When C diffusion along the coincidence interface of Cu(111) with Ti(0001) (matched at 4:3 surface cells, rotated by 30°, Ti strained by -0.6% and -0.6%) is calculated with RPBE (remark: the same calculation in r2SCAN missed its lab check; an idealized interface; the defect probably lies lower away from the interface), the C interstitial migration barrier along [-101] is 0.33 eV and the C interstitial migration barrier along [1-21] is 0.33 eV.